Simulation summary

We ran PET-MAD-S 1.6 (machine-learned potential) on RuHfSc<sub>4</sub> (space group P4/mmm) and found that its modulus of rigidity (Hill average) is 36.32 GPa, its Young's modulus E in the Hill approximation is 91.48 GPa, its second-order elastic constant C<sub>11</sub> is 151.7 GPa, its second-order elastic constant C<sub>12</sub> is 11.48 GPa, its second-order elastic constant C<sub>13</sub> is 42.28 GPa and its second-order elastic constant C<sub>33</sub> is 83.49 GPa.